Simulation summary

## rhombohedral perovskite LaAlO₃, Ca-for-La substitution (Ca(La)), lowest-energy configuration for each charge state
HSE06 results
remark: rough, as the host's stress is far from linear; not checked against measurements
pressure coefficient of the (0/-1) transition level relative to the valence band maximum: -1 meV/GPa
pressure coefficient of the (0/-1) transition level relative to the conduction band, as depth below the CBM: -8 meV/GPa